Task: estimate the MACE-MPA-0 (machine-learned potential) result for monoclinic Be2Ge2PSbAs2 in Pm (ordered, space group P1, 50% unlike pairs).
Answer: ΔEf -0.08 eV/atom

Task: estimate the r2SCAN result for tetragonal Ni12In3Sn in P4/mmm.
Answer: ΔEf -0.06 eV/atom

Q: What does RPA@r2SCAN give for Zr2IrRu3 in R-3m?
A: The ΔEf is -0.45 eV/atom.

Task: estimate the BEEF-vdW result for monoclinic FeCoPt4 in P21/m (remark: doubtful: it includes the strain energy of another functional's geometry).
Answer: ΔEf -0.10 eV/atom

Q: What does optB88-vdW give for orthorhombic TaTiNb5Pd in Immm (remark: doubtful: it includes the strain energy of another functional's geometry)?
A: The ΔEf is -0.05 eV/atom.

Q: What does MACE-MPA-0 (machine-learned potential) give for Ir3Fe3Pd in Cmcm?
A: The ΔEf is 0.03 eV/atom.

Q: What does HSE06 give for TaNbCo4Al2 in P4/mmm (remark: doubtful: it includes the strain energy of another functional's geometry)?
A: The ΔEf is -0.57 eV/atom.

Q: What does SevenNet-l3i5 (machine-learned potential) give for AgInTe2 in Pna21?
A: The ΔEf is -0.30 eV/atom.
In experiments on AgInTe2 (I-42d), the formation enthalpy is -123 kJ/mol.